We ran WC on MgCd2Te3 (P-3m1) and found that its theoretical band gap is 0.00 eV. When Al5As3P2 (R3m) is calculated with HSE06 hybrid DFT, the mean electron effective mass is 0.31 m_e. When GaAl4PAs4 (Imm2, #44) (P = 3 GPa) is calculated with DFT-LDA, the volume is 21.0 Å³/atom. We ran r2SCAN meta-GGA on AlBN2 (R3m) (at 1.5 GPa) and found that its change in volume is -0.571 %. We ran RS-DDH on KSrRhH6 (F-43m, #216) (+3% biaxial strain parallel to (110)) and found that its theoretical smallest direct gap is 5.511 eV. When Sr2CaSb2 (Cmc2_1, #36) is calculated with HSE06 hybrid DFT, the theoretical band gap is 1.68 eV. When CdAlSiN3 (P2_1, #4) (+3% biaxial strain parallel to (100)) is calculated with SevenNet-0 (machine-learned potential), the lowest optical phonon at the zone centre (negative if imaginary) is 100.1 cm⁻¹. When MnCo (Pmma, #51) (+1% biaxial strain parallel to (001)) is calculated with HSEsol, the volume is 9.7 Å³/atom. We ran DFT-LDA on Cu3BiSe4 (P-43m, #215) and found that its volume is 22.1 Å³/atom. We ran HSE06 hybrid DFT on Hf3SiO8 (P-43m) (on the lattice of Hf3GeO8) and found that its theoretical smallest direct gap is 5.957 eV. When NaAgTe (Cmme) is calculated with HSE06+BSE, the refractive index at 589 nm with excitons is 3.094. We ran r²SCAN0 on AgBeAs (P63/mmc) and found that its theoretical smallest direct gap is 2.082 eV. When GdAuF6 (R-3) is calculated with SevenNet-l3i5 (machine-learned potential) (remark: doubtful: it relaxed to a cell whose proportions differ from the given one's by over 8%), the lowest optical phonon at the zone centre (negative if imaginary) is -168.2 cm⁻¹. We ran PET-MAD-S 1.6 (machine-learned potential) on BaAsH (R3m) and found that its lowest optical phonon at the zone centre (negative if imaginary) is 100.5 cm⁻¹. We ran r²SCAN+rVV10 on NiCr2SnO6 (R3, #146) and found that its largest spin moment on one atom is 2.591 μB. When Mn3ZnO4 (P-43m, #215) is calculated with rigid-ion Morse (force field) (remark: not the ground state), the bulk modulus is 102 GPa.